First-principles data

Task: estimate the DFT-PBEsol result for Mo2Fe3Al [#123].
Answer: density of states within about 0.2 eV of the Fermi energy 0.747 states/eV per atom, near-EF spin polarization 27.92 % and largest single-site spin moment (m_max) 1.863 μB

Q: What does GW (G0W0 from r2SCAN) give for low cristobalite (SiO2)?
A: The calculated electronic band gap is 8.98 eV.
Experiment gives SiO2 (quartz, P3121) a band gap of 9.3 eV (single crystal, 298 K, indirect).

Q: What does MACE-MPA-0 (machine-learned potential) give for Zn2Ge2Sb3P [#5]?
A: The volume is 26.7 Å^3/atom.

Task: estimate the HISS result for Pd2Cu7Sn3 [#44].
Answer: density of states within about 0.4 eV of the Fermi energy 0.236 states/eV per atom

Task: estimate the PET-OMAD-S (machine-learned potential) result for PtPdCdIn [Pmmm].
Answer: ΔEf -0.43 eV per atom

Q: What does BLYP give for Ti5WCo4 [#123] (at 5 GPa)?
A: The density of states within about 0.2 eV of the Fermi energy is 1.035 states/eV per atom.

Q: What does DFT-PBEsol give for Y2Si2O7 [#227] (+1% uniaxial strain along [110])?
A: The elastic strain energy is 1.029 meV per atom and the uniaxial tensile stress (negative in compression) is 3.361 GPa.

Q: What does r2SCAN+rVV10 give for ZnCoAl4O8 [#216]?
A: The effective mass of electrons is 2.97 m0.

Q: What does DFT-PBEsol give for Sc4ZrAg [P4/mmm] (remark: without LO-TO splitting)?
A: The highest optical phonon frequency at Γ is 189 1/cm.

Q: What does DFT (r2SCAN) give for Ag2CdSiTe4 [Aem2]?
A: The ΔEf is -0.15 eV per atom.

Q: What does r2SCAN+D3(BJ) give for Al2NP [#160] (+1.6% biaxial strain in the (10-10) plane, other dimensions held)?
A: The reflectivity at 589 nm is 22.54 %, the real part of the complex refractive index at 589 nm is 2.806, the extinction coefficient k at 589 nm is 0.070, the real part of the complex refractive index at 193 nm is 2.342 and the extinction coefficient k at 193 nm is 2.550.

Task: estimate the Stillinger-Weber (force field) result for Cd5HgSe3Te3 [P3m1].
Answer: lowest q = 0 optical phonon frequency ν_opt (minus sign if imaginary) 25.91 1/cm

Task: estimate the DFT-PBEsol result for Sb8O8Te3S [#123].
Answer: ΔEf -0.89 eV per atom

Task: estimate the DFT-PBEsol result for B2 CoFe [#221] (+1.5% biaxial strain in the (110) plane).
Answer: magnetization M 2.25 Bohr magnetons per atom
As measured, unstrained CoFe (CsCl type (B2), Pm-3m) has a saturation moment per atom of 2.35 μB (atomically ordered).

Q: What does DFT-PBEsol give for PtAg3 [#194] (started as Cmcm)?
A: The lowest q = 0 optical phonon frequency ν_opt (minus sign if imaginary) is -36.95 1/cm.

Task: estimate the DFT-PBEsol result for Sr3Al3Ge2TaO14 [P321].
Answer: lowest q = 0 optical phonon frequency ν_opt (minus sign if imaginary) 66.23 1/cm, one-third of the trace of the high-frequency dielectric tensor 3.432, orientationally averaged refractive index in the long-wavelength limit 1.853 and birefringence (ne − no) 0.045